Simulation summary

According to HSE06 ΔSCF on r2SCAN+rVV10 geometries, a surface Al atom (bonded to 3 O, and to F of the adsorbate; 0.6 Å below the adsorbate-free surface's top heavy atom) beside reacted HF (split into F (on Al) and H (on O)) on Al₂O₃ (amorphous, bare surface) (θ = 0.90 nm⁻²) (remark: its lab check passed, but had no case like this; one small patch, and a learned potential made the glass; other products may be lower) has an Al 2p3/2 core-level shift with respect to the substrate line of 0.46 eV.

According to HSE06 ΔSCF on r2SCAN+rVV10 geometries, a surface Al atom (bonded to 3 N, and to C of the adsorbate; 0.2 Å above the adsorbate-free surface's top heavy atom) beside reacted SiMe3(NMe2) (split into C4H12NSi (on Al and N) and CH3 (on Al)) on clean (101̄0) surface of AlN (θ = 1.08 nm⁻²) (remark: its lab check passed, but had no case like this; other products may be lower) has an Al 2p3/2 core-level shift with respect to the substrate line of 0.46 eV.

At the RPBE ΔSCF on r2SCAN+rVV10 geometries level, a surface Al atom (bonded to 6 Ni and 3 Al, and to 2 O of the adsorbate; 0.1 Å above the adsorbate-free surface's top heavy atom) beside reacted H2O2 (split into 2 × OH (on Al and Ni)) on clean (110) surface of NiAl (θ = 1.08 nm⁻²) (remark: its lab check passed, but had no case like this; other products may be lower) shows an Al 2p3/2 core-level shift with respect to the substrate line of 1.14 eV.